a-SiO2 slab with 4.1 surface OH per nm², reaction Ru(tmm)(CO)3 → Ru(tmm)(CO)2* + CO (Ru(tmm)(CO)3 = tricarbonyl(trimethylenemethane)ruthenium) at a full inhibitor layer of methanesulfonic acid (bound by MeSO3H + OH* → CH3SO3* + H2O; 3.4 per nm²), 1.45 nm² slab cell, gas phase at 10 Pa by transition-state theory on HSE06-D3(BJ)//r2SCAN+rVV10 (remark: not checked against measurements; from a constrained structure, not a true saddle; one patch of a glass that a learned potential made; the constraint may raise the top; the slab has a lower form; with estimated vibrations) -> log10 of the forward rate constant from the adsorbed state (s⁻¹) at 250 °C -19.8